Crystal; Functional; Result
C-doped Mo Σ11(113) GB (interstitial site 2); r2SCAN (VASP, on a learned potential's structure, grain ang: 15, mesh ang: 32, relaxed ang: 10); "segregation energy per defect -1.92 eV; boundary energy 1.08 J/m²"
(510) Σ13 coincidence-site-lattice boundary of copper with an interstitial carbon atom in hole 2; PET-MAD (a learned potential); "segregation energy per defect -0.56 eV; excess volume 0.373 Å"
a (11-23) grain boundary in Ru, second form, with its roomy atom taken out and its tight atom taken out; r2SCAN (our DFT code, on a learned potential's structure, mesh ang: 32); "segregation energy per defect -1.61 eV; boundary energy 3.558 J/m²"
S-doped Cu Σ27(115) grain boundary (interstitial site 1 + open substitutional site, 2× cell); r2SCAN (VASP, on a learned potential's structure, coarse mesh); segregation energy per defect -0.97 eV
Ru (10-13) grain boundary with C at interstitial site 1 and O at interstitial site 2; PET-MAD (a learned potential, grain ang: 16, relaxed ang: 11); "segregation energy per defect -0.71 eV; excess volume 0.655 Å"
a Σ5(310) grain boundary in Mo with S in hole 3, in a 2-fold cell; r²SCAN; "segregation energy per defect -2.85 eV; boundary energy 0.39 J/m²; excess volume 0.561 Å; specific resistance 0.896 fΩ m²"
Σ3(112) GB in W with P segregated to the large-volume substitutional site; r²SCAN; "segregation energy per defect -1.04 eV; boundary energy -0.52 J/m²; excess volume 1.02 Å; specific resistance 1.651 fΩ m²"
Σ = 13 (510) CSL boundary in copper (second configuration) containing an impurity atom of oxygen in interstice 2; r2SCAN (VASP, on a learned potential's structure, cutoff ev: 450, mesh ang: 32); "segregation energy per defect -1.00 eV; boundary energy 0.58 J/m²"
Ru grain boundary on (20-21) with interstitial hole 3 occupied by O; r²SCAN; "segregation energy per defect -1.32 eV; boundary energy 0.129 J/m²; excess volume 0.390 Å; specific resistance 0.611 fΩ m²"
Ru grain boundary on (11-23) with interstitial hole 1 occupied by C; r²SCAN; "segregation energy per defect -1.23 eV; boundary energy 1.16 J/m²; excess volume 0.458 Å; specific resistance 0.678 fΩ m²"
Σ19(116) grain boundary in Mo (structure 2) with vacancies at both the loose and the tight site; LDA (VASP, on a learned potential's structure, mesh ang: 32); "segregation energy per defect -2.90 eV; boundary energy 2.157 J/m²"
Σ11(113) GB in Rh with substitutional C at the compressed site; r2SCAN (our DFT code, on a learned potential's structure, mesh ang: 32); "segregation energy per defect 0.59 eV; boundary energy 1.27 J/m²"
a (10-15) grain boundary in Ru with S in hole 3 and O for its roomy atom; r2SCAN (VASP, on a learned potential's structure, cutoff ev: 450, mesh ang: 32, semicore: True); segregation energy per defect -1.52 eV
O-doped Mo Σ11(332) GB (interstitial site 2); r²SCAN; "segregation energy per defect -2.44 eV; excess volume 0.420 Å"
a Σ7(123) grain boundary in Cu with S in hole 3 and C for its tight atom, in a 2-fold cell; PET-MAD (a learned potential); "segregation energy per defect -0.4 eV; boundary energy 0.66 J/m²; excess volume 0.635 Å"
a Σ5(310) grain boundary in Ir with Cl for its roomy atom; HSE06 (our DFT code, on a learned potential's structure, mesh ang: 24); segregation energy per defect -2.87 eV
Ru grain boundary on (11-23) with interstitial hole 2 occupied by S; r2SCAN (our DFT code, on a learned potential's structure, grain ang: 15, mesh ang: 32, relaxed ang: 10); segregation energy per defect -2.41 eV
Σ19(331) rhodium grain boundary containing an interstitial sulfur impurity at site 1; r²SCAN; "segregation energy per defect -1.39 eV; boundary energy -0.15 J/m²; excess volume 0.796 Å"
a Σ3(112) grain boundary in Rh with O in hole 2; r²SCAN; "segregation energy per defect -0.75 eV; excess volume 0.747 Å"
Ru (10-13) GB with C_i (site 1) + S_Ru (loose site); r2SCAN (our DFT code, on a learned potential's structure, coarse mesh); "segregation energy per defect -1.10 eV; boundary energy -0.69 J/m²"
a Σ7(123) grain boundary in Rh with H in hole 1 and S in hole 3 and H for its roomy atom and P for its tight atom; r2SCAN (VASP, on a learned potential's structure, coarse mesh); segregation energy per defect -0.91 eV
a Σ11(113) grain boundary in Ir with H in hole 1; r2SCAN (our DFT code, on a learned potential's structure, mesh ang: 24, spin orbit: True); "segregation energy per defect -0.37 eV; boundary energy 0.0900 J/m²"
Σ5(310) grain boundary in Mo with C at interstitial site 1, O at interstitial site 2 and substitutional C at the tight site; r2SCAN (our DFT code, on a learned potential's structure, coarse mesh); segregation energy per defect -1.87 eV
(510) Σ13 coincidence-site-lattice boundary of tungsten with an interstitial silicon atom in hole 3; r2SCAN (VASP, on a learned potential's structure, cutoff ev: 450, mesh ang: 32, semicore: True); "segregation energy per defect 0.0600 eV; boundary energy 2.51 J/m²"
a Σ19(331) grain boundary in Rh with S in hole 1 and O for its roomy atom; r²SCAN; "segregation energy per defect -1.55 eV; excess volume 1.65 Å"
Σ19(331) iridium grain boundary containing an interstitial phosphorus impurity at site 1; r²SCAN; "segregation energy per defect -2.23 eV; boundary energy -0.79 J/m²; excess volume 0.784 Å"
Σ = 13 (510) CSL boundary in copper (second configuration) containing a loose-site vacancy and a tight-site vacancy; PET-MAD (a learned potential, grain ang: 16, relaxed ang: 11); "segregation energy per defect -1.08 eV; boundary energy 1.142 J/m²; excess volume 0.188 Å"